Computed values

an O vacancy in amorphous In-Ga-Zn oxide (In:Ga:Zn = 1:1:2), mean over sites / DD-PBE0 + transition-state theory with r2SCAN prefactors (remark: a learned potential made the glass; not checked against measurements; in r2SCAN it would probably ionise first at most sites; a larger cell would probably lower r2SCAN's barrier at most sites) / log10 of the lowest-barrier hop's rate per second (charge 0, the vacancy moves, at 400 °C) -0.2
one H substituting for O in amorphous In-Ga-Zn oxide (In:Ga:Zn = 2:1:1), mean across sites / HISS + transition-state theory with r2SCAN prefactors (remark: a learned potential made the glass; not checked against measurements) / log10 of the lowest-barrier hop's rate per second (charge +1, H moves among the metals, at 100 °C) -11.0 / log10 of the lowest-barrier hop's rate per second (charge +1, H moves among the metals, at 250 °C) -4.0 / log10 of the lowest-barrier hop's rate per second (charge +1, H moves among the metals, at 400 °C) -0.2
doubly H-occupied O vacancy in amorphous gallium zinc oxide (Ga/Zn = 1/5), mean across sites / DD-PBE0 + transition-state theory with r2SCAN prefactors (remark: a learned potential made the glass; not checked against measurements) / log10 of the lowest-barrier hop's rate per second (charge 0, from two H on metals to H2, at 100 °C) -14.2 / log10 of the lowest-barrier hop's rate per second (charge 0, from two H on metals to H2, at 250 °C) -6.1 / log10 of the lowest-barrier hop's rate per second (charge 0, from two H on metals to H2, at 400 °C) -1.6
chlorine-on-oxygen substitutional defect in amorphous indium-gallium-zinc oxide (In:Ga:Zn molar ratio of 1:2:1), mean across sites / HISS + transition-state theory with r2SCAN prefactors (remark: a learned potential made the glass; not checked against measurements; a lower hop is often missed; one hop doesn't show how mobile it is) / log10 of the lowest-barrier hop's rate per second (charge +1, Cl moves to another place, at 100 °C) -17.7 / log10 of the lowest-barrier hop's rate per second (charge +1, Cl moves to another place, at 250 °C) -9.0 / log10 of the lowest-barrier hop's rate per second (charge +1, Cl moves to another place, at 400 °C) -4.2
interstitial H in amorphous In-Ga oxide (In:Ga = 1:2), mean over sites / HSE06 + transition-state theory with r2SCAN prefactors (remark: a learned potential made the glass; not checked against measurements; leaves out hops that are too fast for the theory, which lowers the mean) / log10 of the lowest-barrier hop's rate per second (charge +1, the proton moves to another O, at 250 °C) 6.0 / log10 of the lowest-barrier hop's rate per second (charge +1, the proton moves to another O, at 400 °C) 7.6
H at an interstitial site in amorphous In-Ga-Mg oxide (In:Ga:Mg = 1:1:1 at. ratio), mean across sites / HISS + transition-state theory with r2SCAN prefactors (remark: a learned potential made the glass; not checked against measurements) / log10 of the lowest-barrier hop's rate per second (charge +1, the proton moves to another O, at 100 °C) 3.6 / log10 of the lowest-barrier hop's rate per second (charge +1, the proton moves to another O, at 250 °C) 6.3 / log10 of the lowest-barrier hop's rate per second (charge +1, the proton moves to another O, at 400 °C) 7.8
(N₂)_i in amorphous In–Ga–Zn–O (In:Ga:Zn = 1:1:4), mean of void-adjacent sites / r2SCAN + transition-state theory (remark: a learned potential made the glass; not checked against measurements; a lower hop is often missed; one hop doesn't show how mobile it is) / log10 of the lowest-barrier hop's rate per second (charge 0, N2 moves to another place, at 100 °C) -12.0 / log10 of the lowest-barrier hop's rate per second (charge 0, N2 moves to another place, at 250 °C) -5.0 / log10 of the lowest-barrier hop's rate per second (charge 0, N2 moves to another place, at 400 °C) -1.1
oxygen vacancy in amorphous mixed Sn–Zn oxide, metal ratio Sn:Zn = 2:1, mean across sites / DD-PBE0 + transition-state theory with r2SCAN prefactors (remark: a learned potential made the glass; not checked against measurements; only 4 of 12 sites gave a value; in r2SCAN it would probably ionise first at most sites; a larger cell would probably lower r2SCAN's barrier at most sites) / log10 of the lowest-barrier hop's rate per second (charge 0, the vacancy moves, at 100 °C) -18.1 / log10 of the lowest-barrier hop's rate per second (charge 0, the vacancy moves, at 250 °C) -8.8 / log10 of the lowest-barrier hop's rate per second (charge 0, the vacancy moves, at 400 °C) -3.6
one H substituting for O in amorphous In-Hf-Zn oxide (In:Hf:Zn = 3:1:2), mean across sites / HSE06 + transition-state theory with r2SCAN prefactors (remark: a learned potential made the glass; not checked against measurements) / log10 of the lowest-barrier hop's rate per second (charge +1, H moves among the metals, at 100 °C) -2.8 / log10 of the lowest-barrier hop's rate per second (charge +1, H moves among the metals, at 250 °C) 1.8 / log10 of the lowest-barrier hop's rate per second (charge +1, H moves among the metals, at 400 °C) 4.3
interstitial H in amorphous In-Hf oxide (In:Hf = 5:1), mean over sites / HSE06 (relaxed in HSE06) + transition-state theory with r2SCAN prefactors (remark: a learned potential made the glass; not checked against measurements; in r2SCAN it would probably ionise first at some sites) / log10 of the lowest-barrier hop's rate per second (charge -1, H moves among the metals, at 100 °C) 1.6 / log10 of the lowest-barrier hop's rate per second (charge -1, H moves among the metals, at 250 °C) 5.0 / log10 of the lowest-barrier hop's rate per second (charge -1, H moves among the metals, at 400 °C) 6.9
substitutional F on the O site in amorphous In-Ga-O (In:Ga = 1:5), mean across sites / HSE06 + transition-state theory with r2SCAN prefactors (remark: a learned potential made the glass; not checked against measurements; a lower hop is often missed; one hop doesn't show how mobile it is) / log10 of the lowest-barrier hop's rate per second (charge +1, F moves to another place, at 100 °C) -5.8 / log10 of the lowest-barrier hop's rate per second (charge +1, F moves to another place, at 250 °C) -0.4 / log10 of the lowest-barrier hop's rate per second (charge +1, F moves to another place, at 400 °C) 2.6
interstitial F in loosely packed, low-density amorphous InGaZnO₄ (5.24 g/cm³), mean across sites / HSE06 + transition-state theory with r2SCAN prefactors (remark: a learned potential made the glass; not checked against measurements; a lower hop is often missed; one hop doesn't show how mobile it is) / log10 of the lowest-barrier hop's rate per second (charge -1, F moves to another place, at 100 °C) 0.4 / log10 of the lowest-barrier hop's rate per second (charge -1, F moves to another place, at 250 °C) 3.9 / log10 of the lowest-barrier hop's rate per second (charge -1, F moves to another place, at 400 °C) 5.8
fluorine-on-oxygen substitutional defect in amorphous indium-gallium-zinc oxide (In:Ga:Zn molar ratio of 1:3:6), mean across sites / HSE06 + transition-state theory with r2SCAN prefactors (remark: a learned potential made the glass; not checked against measurements; a lower hop is often missed; one hop doesn't show how mobile it is) / log10 of the lowest-barrier hop's rate per second (charge +1, F moves to another place, at 100 °C) -5.6 / log10 of the lowest-barrier hop's rate per second (charge +1, F moves to another place, at 250 °C) -0.3 / log10 of the lowest-barrier hop's rate per second (charge +1, F moves to another place, at 400 °C) 2.6
interstitial H in amorphous In-Ga-Zn oxide (In:Ga:Zn = 4:1:1), mean over sites / DD-PBE0 + transition-state theory with r2SCAN prefactors (remark: a learned potential made the glass; not checked against measurements) / log10 of the lowest-barrier hop's rate per second (charge +1, the proton moves to another O, at 100 °C) 5.9 / log10 of the lowest-barrier hop's rate per second (charge +1, the proton moves to another O, at 250 °C) 7.9 / log10 of the lowest-barrier hop's rate per second (charge +1, the proton moves to another O, at 400 °C) 9.0
oxygen vacancy in amorphous mixed In–Ga oxide, metal ratio In:Ga = 2:1, mean across sites / r2SCAN + transition-state theory (remark: a learned potential made the glass; not checked against measurements; leaves out hops that are too fast for the theory, which lowers the mean) / log10 of the lowest-barrier hop's rate per second (charge +2, the vacancy moves, at 100 °C) 5.5 / log10 of the lowest-barrier hop's rate per second (charge +2, the vacancy moves, at 250 °C) 7.7
oxygen vacancy in amorphous mixed In–Al oxide, metal ratio In:Al = 2:1, mean across sites / HISS + transition-state theory with r2SCAN prefactors (remark: a learned potential made the glass; not checked against measurements; leaves out hops that are too fast for the theory, which lowers the mean) / log10 of the lowest-barrier hop's rate per second (charge +2, the vacancy moves, at 400 °C) 8.2
(H₂)_i in amorphous In–Ga–Zn–O (In:Ga:Zn = 4:2:3), mean of void-adjacent sites / HISS + transition-state theory with r2SCAN prefactors (remark: a learned potential made the glass; not checked against measurements) / log10 of the lowest-barrier hop's rate per second (charge 0, H2 moves to another place, at 100 °C) -6.0 / log10 of the lowest-barrier hop's rate per second (charge 0, H2 moves to another place, at 250 °C) -0.7 / log10 of the lowest-barrier hop's rate per second (charge 0, H2 moves to another place, at 400 °C) 2.2
one H substituting for O in amorphous In-Sn-Zn oxide (In:Sn:Zn = 3:1:2), mean across sites / HISS + transition-state theory with r2SCAN prefactors (remark: a learned potential made the glass; not checked against measurements; in r2SCAN it would probably ionise first at some sites) / log10 of the lowest-barrier hop's rate per second (charge +1, from H on metal to a hydroxyl, at 100 °C) -4.6 / log10 of the lowest-barrier hop's rate per second (charge +1, from H on metal to a hydroxyl, at 250 °C) 0.5
one H substituting for O in amorphous In-W-Zn oxide (In:W:Zn = 3:1:2), mean across sites / HISS + transition-state theory with r2SCAN prefactors (remark: a learned potential made the glass; not checked against measurements) / log10 of the lowest-barrier hop's rate per second (charge +1, H moves among the metals, at 100 °C) -5.3 / log10 of the lowest-barrier hop's rate per second (charge +1, H moves among the metals, at 250 °C) -0.2 / log10 of the lowest-barrier hop's rate per second (charge +1, H moves among the metals, at 400 °C) 2.6
H-occupied O vacancy in amorphous Ga-Sn oxide with Ga:Sn = 1:1, mean across sites / DD-PBE0 + transition-state theory with r2SCAN prefactors (remark: a learned potential made the glass; not checked against measurements) / log10 of the lowest-barrier hop's rate per second (charge +1, from H on metal to a hydroxyl, at 100 °C) -1.6 / log10 of the lowest-barrier hop's rate per second (charge +1, from H on metal to a hydroxyl, at 250 °C) 2.5 / log10 of the lowest-barrier hop's rate per second (charge +1, from H on metal to a hydroxyl, at 400 °C) 4.8